DFT results

Q: What does r2SCAN give for Ca3Ga4 (Immm, #71)?
A: The C44 is 38.3 GPa, the C55 is 29.0 GPa and the C66 is 34.7 GPa.

Q: What does r2SCAN give for BaCu2F8 (I-4, #82)?
A: The C16 is -0.8 GPa.

Q: What does r2SCAN+rVV10 give for C18H12F4 (P-1)?
A: The C45 is -2.6 GPa, the C46 is -4.2 GPa and the C56 is 4.2 GPa.

Q: What does r2SCAN give for Sc3Zn2Ga (P-3m1)?
A: The C11 is 173 GPa, the C12 is 49.3 GPa, the C13 is 30.6 GPa, the C33 is 186 GPa, the C44 is 42.6 GPa and the C14 is 25.1 GPa.

Q: What does r2SCAN give for Cu2CdGeTeS3 (Cm)?
A: The C44 is 36.5 GPa, the C55 is 37.3 GPa, the C66 is 17.0 GPa, the C15 is -0.1 GPa, the C25 is 0.3 GPa and the C35 is 0.9 GPa.

Task: estimate the r2SCAN result for Ag2CdGeO4 (I-4, #82).
Answer: C16 5.7 GPa

Q: What does r2SCAN+U give for NiAl2GeO6 (R3)?
A: The C11 is 441 GPa, the C12 is 164 GPa, the C13 is 127 GPa, the C33 is 422 GPa, the C44 is 123 GPa and the C14 is 11.8 GPa.

Task: estimate the r2SCAN+rVV10 result for BaAu2SiSeS3 (P1, #1).
Answer: C11 91.3 GPa, C12 29.5 GPa, C13 29.6 GPa, C22 43.0 GPa, C23 31.2 GPa and C33 41.4 GPa

Q: What does r2SCAN+U give for CaMn(SO4)2 (P-3m1, #164)?
A: The C11 is 145 GPa, the C12 is 73.9 GPa, the C13 is 49.3 GPa, the C33 is 105 GPa, the C44 is 30.1 GPa and the C14 is 16.9 GPa.

Task: estimate the r2SCAN result for Sc2Co3Ga4 (Fmmm).
Answer: C11 194 GPa, C12 95.1 GPa, C13 38.3 GPa, C22 198 GPa, C23 63.3 GPa and C33 257 GPa

Task: estimate the r2SCAN result for Sr3Zn2In4 (C2/m, #12).
Answer: C11 68.9 GPa, C12 22.2 GPa, C13 20.4 GPa, C22 98.0 GPa, C23 19.8 GPa and C33 69.9 GPa

Task: estimate the r2SCAN result for AuSc3O6 (P-1, #2).
Answer: C44 77.7 GPa, C55 99.4 GPa, C66 62.4 GPa, C14 9.3 GPa, C15 8.0 GPa and C16 -1.6 GPa

Task: estimate the r2SCAN+U result for Ca2Fe2O5 (Pbam).
Answer: C11 182 GPa, C12 93.9 GPa, C13 118 GPa, C22 137 GPa, C23 138 GPa and C33 201 GPa

Q: What does r2SCAN+rVV10 give for magnesium telluride (MgTe) (I4/m, #87) (remark: elastically unstable)?
A: The C11 is 39.5 GPa, the C12 is 28.3 GPa, the C13 is 15.9 GPa, the C33 is 38.7 GPa, the C44 is 6.1 GPa and the C66 is -2.0 GPa.

Task: estimate the r2SCAN result for YAg2GaS4 (P1, #1).
Answer: C24 -0.8 GPa, C25 2.3 GPa, C26 -0.7 GPa, C34 -1.8 GPa, C35 1.9 GPa and C36 5.6 GPa

Task: estimate the r2SCAN+U result for Mg2CrO2(BO3) (Pbam, #55).
Answer: C11 350 GPa, C12 108 GPa, C13 89.5 GPa, C22 402 GPa, C23 70.8 GPa and C33 301 GPa

Task: estimate the r2SCAN+U result for NiGa2MoO6 (C2/c, #15).
Answer: C46 14.9 GPa

Task: estimate the r2SCAN result for BaNb2As2 (I4/mmm).
Answer: C11 123 GPa, C12 89.3 GPa, C13 46.6 GPa, C33 117 GPa, C44 43.5 GPa and C66 64.9 GPa

Q: What does r2SCAN give for PdBe12 (I4/mmm, #139)?
A: The C11 is 328 GPa, the C12 is 40.7 GPa, the C13 is 28.3 GPa, the C33 is 316 GPa, the C44 is 32.1 GPa and the C66 is 126 GPa.

Q: What does r2SCAN give for SrZnF4 (P21/c, #14)?
A: The C11 is 119 GPa, the C12 is 70.0 GPa, the C13 is 52.2 GPa, the C22 is 134 GPa, the C23 is 67.8 GPa and the C33 is 110 GPa.

Task: estimate the r2SCAN result for HgCdOSe (Pca21).
Answer: C44 9.6 GPa, C55 12.0 GPa and C66 12.3 GPa

Task: estimate the r2SCAN result for AgZnF3 (R-3, #148).
Answer: C11 103 GPa, C12 73.1 GPa, C13 70.1 GPa, C33 96.1 GPa, C44 7.6 GPa and C14 -0.4 GPa

Task: estimate the r2SCAN result for La2Pd3AgZn4 (P-4m2, #115).
Answer: C11 108 GPa, C12 74.4 GPa, C13 92.2 GPa, C33 111 GPa, C44 25.1 GPa and C66 11.3 GPa

Task: estimate the r2SCAN+rVV10 result for Sb2OF8 (C2/m) (remark: elastically unstable).
Answer: C11 86.3 GPa, C12 83.7 GPa, C13 6.4 GPa, C22 202 GPa, C23 -1.1 GPa and C33 10.4 GPa